At the r2SCAN+rVV10 level, Pnma Nb2C(201) on R-3m BaGeF6(11-20) (remark: this method failed a lab check: work of separation) shows an ideal work of separation of 0.567 J m-2.
At the r2SCAN+rVV10 level, the TiN(100)/1L-phosphorene contact shows a work of adhesion W_adh for rigid separation of 0.971 J m-2, an interface distance d of 2.89 Å, a work function Φ of the contact of 2.85 eV and a vacuum level shift on adding the 2D layer of 1.40 eV.